Simulation summary

Crystal & Space group & Theory & Result \\
\hline
SnZnCu$_2$Se$_3$Te & Cm, #8 & GGA-PBEsol & lowest optical phonon at the zone centre (negative if imaginary) 53.33 cm⁻¹ \\
Sc$_4$AsS$_3$ & I4/mmm, #139 & PET-OMAD-S (machine-learned potential) & formation energy -1.89 eV/atom \\
CoMo$_3$ & Pm-3n, #223 & PBEsol+SOC & density of states within about 0.4 eV of the Fermi level 1.146 states/eV per atom; largest spin moment on one atom 1.010 μB; largest orbital moment on one atom, in size 0.080 μB \\
Y3PdAg2 & P4/mmm & HSE & formation energy -0.57 eV/atom \\